Simulation summary

r2SCAN run on intermetallic LiSrPb (space group P-6m2) finished: calculated density = 5.67 g/cm^3, cohesive energy (E_coh) = 2.65 eV atom⁻¹, DOS at the Fermi level = 0.238 per eV per atom
r2SCAN run on intermetallic Ca4Y2NiPt (space group Amm2) finished: calculated density = 4.13 g/cm^3, energy relative to the most stable decomposition products = 118 meV/atom, cohesive energy (E_coh) = 3.69 eV atom⁻¹, DOS at the Fermi level = 0.87 per eV per atom
r2SCAN run on LiTaB4 (space group P6/mmm) finished: calculated density = 6.94 g/cm^3, energy relative to the most stable decomposition products = 26 meV/atom, cohesive energy (E_coh) = 6.22 eV atom⁻¹, DOS at the Fermi level = 0.10 per eV per atom
r2SCAN run on Na2ZnO2 (space group P21/c) finished: calculated density = 3.68 g/cm^3, energy relative to the most stable decomposition products = -4 meV/atom, cohesive energy (E_coh) = 3.40 eV atom⁻¹
r2SCAN run on Li2LaSbTe4 (space group C2) finished: calculated density = 5.16 g/cm^3, energy relative to the most stable decomposition products = 49 meV/atom, cohesive energy (E_coh) = 3.37 eV atom⁻¹
r2SCAN run on copper magnesium tantalum oxide CuMg2TaO5 (space group P31m) finished: calculated density = 6.15 g/cm^3, cohesive energy (E_coh) = 5.87 eV atom⁻¹
r2SCAN run on scandium iron carbide Sc3FeC4 (space group Immm) finished: calculated density = 4.41 g/cm^3, DOS at the Fermi level = 0.40 per eV per atom
r2SCAN run on ThRu2Al (space group Fm-3m) finished: calculated density = 10.77 g/cm^3, energy relative to the most stable decomposition products = 154 meV/atom, cohesive energy (E_coh) = 6.00 eV atom⁻¹, DOS at the Fermi level = 0.48 per eV per atom
r2SCAN+rVV10 run on CsFI (space group I4/mmm) finished: calculated density = 4.66 g/cm^3, energy relative to the most stable decomposition products = 6 meV/atom, cohesive energy (E_coh) = 3.01 eV atom⁻¹
r2SCAN+U run on spinel cobalt(II,III) oxide finished: calculated density = 6.05 g/cm^3; vs experiment: density 6.07 g/cm³ (288 to 298 K)
PBEsol run on rhodium silicide (space group Pnma) finished: calculated density = 8.06 g/cm^3, DOS at the Fermi level = 0.28 per eV per atom; vs experiment: density 8.071 g/cm³ (MnP type, X-ray density)
r2SCAN+rVV10 run on bismuth selenide Bi3Se4 (space group R-3m) finished: calculated density = 7.69 g/cm^3, energy relative to the most stable decomposition products = 76 meV/atom, cohesive energy (E_coh) = 2.98 eV atom⁻¹, DOS at the Fermi level = 0.37 per eV per atom
r2SCAN run on As2Te3 (space group P21/c) finished: calculated density = 5.35 g/cm^3, energy relative to the most stable decomposition products = 12 meV/atom, cohesive energy (E_coh) = 2.50 eV atom⁻¹; vs experiment: density 6.1 g/cm³; As2Te3 (C2/m): cohesive energy 2.64 eV per atom (heats of formation)
r2SCAN+rVV10 run on H4Na4O3 (space group P1) finished: calculated density = 2.10 g/cm^3, energy relative to the most stable decomposition products = 9 meV/atom, cohesive energy (E_coh) = 3.29 eV atom⁻¹
r2SCAN run on intermetallic Hf2RuPdSn2 (space group P-4m2) finished: calculated density = 10.49 g/cm^3, energy relative to the most stable decomposition products = 121 meV/atom, cohesive energy (E_coh) = 5.50 eV atom⁻¹, DOS at the Fermi level = 1.01 per eV per atom
PBEsol run on intermetallic Pd2CuBe (space group Fm-3m) finished: calculated density = 9.80 g/cm^3, DOS at the Fermi level = 0.17 per eV per atom